{"compound": "orthorhombic MoPd", "space_group": "Pmma", "method": "PET-OMAD-S (machine-learned potential)", "remark": "without LO-TO splitting", "highest-frequency Γ mode without LO–TO splitting [cm^-1]": 221}
{"compound": "monoclinic OTa6", "space_group": "C2/m", "system": "under an applied pressure of 15 GPa", "method": "r2SCAN", "remark": "without LO-TO splitting", "highest-frequency Γ mode without LO–TO splitting [cm^-1]": 703}